Simulation summary

According to SCAN, TiCuB in P3̄m1 (remark: doubtful: the average over energy may be far from the value at the Fermi level itself, and can even change the other way) has a density of states within about 0.2 eV of the Fermi energy of 0.423 states/eV per atom.
At the HISS level, UCo4Sn in F-43m (+1% uniaxial strain along [111]) shows a density of states within about 0.2 eV of the Fermi energy of 0.472 states/eV per atom, an E(ε) − E(0) of 0.978 meV/atom and a uniaxial stress (+ tensile, − compressive) of 2.349 GPa.
At the SevenNet-l3i5 (machine-learned potential) level, SrIrIn in Pnma shows a formation energy per atom of -0.38 eV atom⁻¹.
At the MS2 level, TaWO₅ in C2/c (remark: doubtful: it includes the strain energy of another functional's geometry) shows a formation energy per atom of -2.41 eV atom⁻¹.
According to DFT-r2SCAN, MgCu₂Zn₆ in C2/m has a ρ_calc of 7.207 g cm⁻³, an average nearest-neighbour interatomic distance of 2.543 Å, a lattice constant a of 7.811 Å, a b lattice parameter of 4.056 Å, a unit-cell parameter c of 8.005 Å and a lattice angle β of the conventional cell of 99.00 °.
According to SevenNet-l3i5 (machine-learned potential), EuCu in P63/mmc has a K0 of 23 GPa.
According to SevenNet-l3i5 (machine-learned potential), RuNiAu₅Al in Pmm2 has a formation energy per atom of 0.03 eV atom⁻¹.
According to B1WC, SnGe2 in C2221 has a calculated band-gap energy of 0.55 eV.
At the r2SCAN+rVV10 level, CaRuPtSi₂ in I4̄m2 shows a formation energy per atom of -0.94 eV atom⁻¹.
According to MACE-MPA-0 (machine-learned potential), Na2InFeO4 in P2/m has a Debye temperature from elastic constants of 492.8 K.
At the HSE12s level, ScCo₂Sn in Pm3̄m shows a calculated band-gap energy of 0.00 eV.
At the BEEF-vdW level, ilmenite-type CaSnO₃ ([11̄00], [112̄0] shear strain component = +2.25%) shows an E_onset (α = 10 μm⁻¹) of 4.207 eV, a reflectivity at 589 nm of 11.28 %, a n at 589 nm of 2.011, an extinction coefficient at 589 nm of 0.000, a n at 193 nm of 2.276 and an extinction coefficient at 193 nm of 0.475.